Compound  Space group  Case  Method  Remark  Result
amorphous InGaZnO4 with 6.9 OH per nm²  -  Zn atom (bonded to 2 O of the surface) of the adsorbed product of the step O-H* + O-ZnEt* → (O)2Zn* + C2H6 (earlier: ZnEt2 binds at O-H and loses Et as C2H6), coverage 0.86 per nm²  PBEsol ΔSCF on r2SCAN+rVV10 geometries  its lab check passed, but had no case like this; one small patch, and a learned potential made the glass; the surface is metastable, as it has a lower form; its calibration, in a metal, may not carry over; the product may have lower forms  Zn 2p3/2 core-level binding energy (CLBE, from the surface's pre-adsorption vacuum level, aligned to one measured peak) 1027.50 eV
4H-silicon carbide  P6_3mc, #186  P dopant on a Si site next to an O dopant on a C site, in its lowest form at each charge  hybrid DFT (HSE06)  the pair may not be bound; not checked against measurements  (2+/3+) level relative to the valence band maximum 0.21 eV; pressure dependence of the (+3/+2) level above E_V, d(E_T − E_V)/dP 7 meV/GPa; pressure coefficient of the depth of the (+3/+2) charge transition level below the conduction band edge -5 meV/GPa
gaseous BaCl2  -  name: barium dichloride  ωB97X-D3(BJ)  -  harmonic vibrational frequency of mode 1 of 3 (ascending order) 53 cm^-1; harmonic vibrational frequency of mode 2 of 3 (ascending order) 281 cm^-1; harmonic vibrational frequency of mode 3 of 3 (ascending order) 289 cm^-1
the reaction CH2* → CH* + H* on Ni(111)  -  -  rev-vdW-DF2  not checked against measurements  ΔE_r (each adsorbed species calculated separately) -0.38 eV
gaseous RhCp(CO)(CNMe)  -  name: carbonyl(cyclopentadienyl)(methyl isocyanide)rhodium  ωB97M-V//ωB97X-D3(BJ)  -  energy change of the cation on relaxation from the neutral geometry -0.33 eV
In(AsH3)⁺ formation from gas-phase InCl(AsH3) (e⁻ + InCl(AsH3) → In(AsH3)⁺ + Cl + 2e⁻)  -  -  PBE0-D3(BJ)//ωB97X-D3(BJ)  not checked against measurements  thermochemical threshold E_th(0 K) 9.70 eV
gaseous In(NMe2)3  -  name: tris(dimethylamido)indium  ωB97X-D3(BJ)  -  zero-point energy E_ZP 6.672 eV
elementary step CH3NCH* + O* → CH3NC* + OH* on Ru(0001)  -  -  rev-vdW-DF2  this method missed its lab check  energy barrier measured from the isolated adsorbed reactants 1.91 eV
α-quartz SiO2  P3221  Ge on Si's site next to interstitial O, charge -1, spin 1/2, about C1 symmetry, nucleus: O with 2 Si at 1.59 to 1.62 Å, 4.49 Å from the atom with the most spin  hybrid DFT (HSE06)  -  Fermi contact hyperfine coupling a_iso of ¹⁷O -8.38 MHz; anisotropic part b of the ¹⁷O hyperfine interaction (A∥ = a_iso + 2b) -2.32 MHz; ¹⁷O quadrupolar coupling constant C_Q -5.91 MHz; electric field gradient asymmetry parameter 0.02; N↑ − N↓ in the atom's Voronoi cell 0.013 electrons; s contribution to the site's PAW-sphere spin magnetisation 0.001 electrons
the reaction MoOBr* → MoBr* + O* on Si-terminated tetragonal MoSi2(112)  -  -  RPBE//rev-vdW-DF2  -  activation barrier relative to the adsorbed reactant 1.12 eV
surface reaction SiH(CH3)2_ads → Si(CH3)2_ads + H_ads on single-crystal W(110)  -  -  optB88-vdW//rev-vdW-DF2  not checked against measurements  ΔE_r (each adsorbed species calculated separately) -0.12 eV
the gas-phase dissociative electron attachment e⁻ + GeFCl2 → GeFCl⁻ + Cl  -  -  CCSD(T)//ωB97X-D3(BJ)  not checked against measurements  thermochemical threshold E_th(0 K) 0.65 eV
a-SiOCN containing 11 at.% H (Si40O40N18C10H14 cell)  -  reaction Si-N + H2O → Si-OH + H-N of one molecule with one Si-N bond, at one 1.73 Å bond picked for a low transition state, with the attacked Si bonded to 2 O, 1 N and 1 C, and the leaving N to 3 Si at angles of 107° and 135° to the bond  r2SCAN on r2SCAN+rVV10 geometries  barely checked against measurements; the glass is a bond-switching model; probably about 0.2 eV too low, to judge by coupled cluster on molecules; the attacked bond doesn't fully break  barrier height ΔE‡ relative to the infinitely separated molecule and glass 0.61 eV; reaction barrier measured from the molecule's most stable state beside the bond 0.95 eV
In-Ga-Zn oxide (amorphous, 1:2:1 metal atomic ratio)  -  O atom (bonded to 2 Ga and 1 Zn; to 3 Ga without the defect; 2.59 Å from the defect) at an O vacancy holding one H (charge -1; as H on metal; the missing O was bonded to 3 Ga; nearest metals In at 1.6 Å, Zn at 1.7 Å, In at 2.6 Å, Ga at 2.7 Å and Zn at 3.9 Å)  DFT (r2SCAN)  not checked against measurements; a learned potential made the glass; metals trap two of the electrons, and in HSE06 such forms are almost never as stable as charge +1; without the cell's charged background, about 0.2 eV higher per unit of positive charge; with the core hole its sign may differ  initial-state oxygen 1s core-electron binding energy minus its mean value in the film without defects -0.19 eV; initial-state O 1s core-level shift (CLS) from the same atom's binding energy in the pristine structure -0.33 eV
beta-gallium(III) oxide  -  interstitial C atom, charge +2, atom: Ga with 3 O at 1.81 to 1.85 Å and 1 C at 1.96 Å, 2.0 Å from the defect  DFT (r2SCAN)  -  net Bader charge on Ga in the ground state 1.80 e; shift in the QTAIM atomic charge of Ga from its value in the defect-free crystal -0.11 e
amorphous HfO2 with 6.7 OH per nm²  -  reaction O-H* + MoOF4 → O-MoOF3* + HF, 1.19 nm² cell  ωB97M-V//r2SCAN+rVV10  r2SCAN+rVV10 missed its lab check on barriers; includes a rearrangement of the surface; one patch of a glass that a learned potential made; the adsorbed molecule has a nearly broken bond; the products lie above the transition state; the saddle covers only part of the step  activation barrier from the adsorbed state 1.02 eV